First-principles data

| Formula | Case | Theory | Nearest-neighbor distance from adsorbate Ir to surface Ir [Å] | d_min(C–Ir), adsorbate C to surface Ir [Å] | Length of the longest Ir-C bond within the adsorbed species [Å] | Length of the longest C-C bond within the adsorbed species [Å] | Length of the longest C-O bond within the adsorbed species [Å] |
|---|---|---|---|---|---|---|---|
| IrCp(CO)2 adsorbed on Ir(211) precovered with 7.7 NH per nm² | 1.82 nm² of surface per periodic cell | rev-vdW-DF2 | 2.73 | 2.02 | 2.19 | 1.50 | 1.20 |